{"formula": "a-SiO2 with OH coverage of 4.1 nm⁻²", "case": "I atom (bonded to Ti; accepting an H bond from O; one of 2 alike) of intact adsorbed TiI4, coverage 0.69 per nm²", "xc": "HSE06 ΔSCF on r2SCAN+rVV10 geometries", "remark": "its lab check passed, but had no case like this; one small patch, and a learned potential made the glass; the surface is metastable, as it has a lower form", "I 3d5/2 BE (vs. E_vac of the adsorbate-free surface, one-point calibration to experiment) [eV]": 624.81}